aluminum nitride (AlN) (P63mc), cleavage along the (01-12) plane, wurtzite structure, a corrugated cut whose sides interlock by 0.61 Å, with N outermost on both sides by r2SCAN (remark: this cut was chosen for its relaxed work, and a flat one may break fewer bonds) -> density of broken bonds 17.6 per nm²
Al2O3 (R-3c), cleavage on the (10-11) plane, corundum-type structure, cut between atomic planes 0.44 Å apart, with O outermost on both sides by r2SCAN -> density of broken bonds 27.8 per nm², longitudinal elastic stiffness along the plane's normal 515 GPa